Formula	Case	Theory	Remark	Lattice strain parallel to c on releasing the cell constraint [%]	Relative linear expansion perpendicular to c expected on cell optimization [%]	Linear lattice strain per unit dopant concentration [Å3]	Calculated band gap change due to dopant-induced lattice strain alone [eV]
heavily oxygen-doped 4H-SiC (P6_3mc) with 1.56% carbon-site substitution (7.6×10²⁰ cm⁻³)	periodic array of neutral dopants, site beside 4 Si (quasi-cubic), at the undoped r2SCAN lattice, site symmetry m	r2SCAN meta-GGA	not checked against measurements; another form is close in energy, and other methods may prefer it	0.142	0.036	0.94	-0.005
Zn<sub>2</sub>SnO<sub>4</sub> (P<sub>4122</sub>) with 6.25% Si substitution for Zn (1.5×10²¹ cm⁻³)	periodic array of neutral dopants, site beside 4 O, at the undoped r2SCAN lattice, site symmetry 2	r2SCAN meta-GGA	not checked against measurements; another form is close in energy, and other methods may prefer it	0.281	0.254	1.71	-0.033
P63mc ZnO containing 2.6×10²¹ cm⁻³ of Ge_Zn substitutional defects (6.25% of Zn sites)	periodic array of neutral dopants, at the undoped r2SCAN lattice, site symmetry m	r2SCAN meta-GGA	not checked against measurements	-0.292	0.114	-0.08	0.006
2H-stacked WS<sub>2</sub> (P63/mmc) in which osmium substitutes for 4.17% of the tungsten atoms (impurity density 7.7×10²⁰ cm⁻³)	bulk layered crystal, periodic array of neutral dopants, at the undoped r2SCAN+rVV10 lattice, site symmetry mm2	r2SCAN+rVV10	not checked against measurements	-0.065	0.088	0.48	-0.004